Simulation summary

Within LDA, Mo2Se3Te (Pmn21) is found to have a hole effective mass (harmonic mean over directions) of 1.049 mₑ. Na2BaMgPNO8 (P3) (+3.6% uniaxial strain along [11-20]) was studied in GLLB-SC (remark: doubtful), where its hole effective mass (harmonic mean over directions) equals 4.035 mₑ.